1. TaNbGe (Fmmm): r2SCAN heat of formation -0.38 eV per atom
2. Ag₇Zn₂Al₃ (P2/m): r2SCAN heat of formation 0.02 eV per atom
3. KLuPo₂ (R3̄m): r2SCAN+rVV10 heat of formation -1.28 eV per atom
4. Mg₃Zn₈In (P3m1): r2SCAN heat of formation -0.10 eV per atom